Calculated properties

Task: estimate the r2SCAN result for HfMnFe intermetallic in Imma.
Answer: magnetization M 1.12 μ_B/atom

Q: What does r2SCAN+rVV10 give for OsTeSe in Pmn21?
A: The magnetization M is 0.00 μ_B/atom.

Task: estimate the r2SCAN result for Fe7NiRh intermetallic in R3.
Answer: magnetization M 2.38 μ_B/atom

Task: estimate the r2SCAN result for FeRh3C (iron rhodium carbide) in Pm-3m.
Answer: magnetization M 0.00 μ_B/atom